We ran HSE06 on the (010) surface of Sr2CaGa2Ge2 in Immm (9.2 Å film) and found that its density of electronic states g(E) within roughly 0.2 eV on either side of the Fermi level is 0.436 states/eV per atom.

We ran HISS on the (10-10) face of hexagonal manganese monogermanide in P6/mmm (film thickness 7.2 Å) (remark: doubtful: it includes the strain energy of another functional's geometry) and found that its surface energy γ is 0.51 J/m².

When the (100) surface of V2AgO6 in P-1 (10.4 Å film) is calculated with PBEsol (remark: doubtful), the magnetization M is 0.07 μB/atom.

When a neutral Te interstitial in Ag5BiTe6 in C2/m (36-atom cell) is calculated with HISS, the density of electronic states g(E) within roughly 0.4 eV on either side of the Fermi level is 0.412 states/eV per atom.

We ran BEEF-vdW on tetragonal TaRh2Zn in I4/mmm and found that its density of electronic states g(E) within roughly 0.4 eV on either side of the Fermi level is 0.363 states/eV per atom.

We ran r2SCAN on triclinic Ba4C2N4Br2ICl in P1 and found that its average electron effective mass is 0.50 m₀.

When a neutral Te-on-Sb antisite (next to 2 Se and 4 Te) in a sheet of Sb2SeTe2 (20-atom cell) is calculated with mTASK (remark: doubtful: the moment doesn't fit the electron count, so bands are partly filled on this k-mesh), the total magnetic moment per cell is 0.555 μB and the maximum spin magnetic moment on a single atom is 0.167 μB.

When the (010) face of monoclinic Mg2Cd2STe3 in Cm (film thickness 4.4 Å) is calculated with PBEsol, the electron affinity χ is 3.35 eV.

We ran r2SCAN-L on the (100) face of monoclinic cesium tetrafluoroarsenite in C2 (film thickness 11.4 Å) (remark: doubtful: it includes the strain energy of another functional's geometry) and found that its surface energy γ is 0.10 J/m².

We ran r2SCAN on Si incorporated on the Ge sublattice (SiGe) in rhombohedral Ca4Ag3Ge in R-3m (1 out of 4) and found that its substitutional energy is 0.53 eV.

We ran r2SCAN on the (110) face of tetragonal ZrPdAg in I4mm (film thickness 7.4 Å) and found that its surface energy γ is 1.48 J/m².

When a neutral vacancy on the La sublattice (VLa) in tetragonal La2Pd3AuAs4 in P-4m2 (30-atom supercell) is calculated with r2SCAN, the average outward movement of the atoms coordinating the defect site is -0.004 Å and the maximum atomic displacement in the host lattice is 0.087 Å.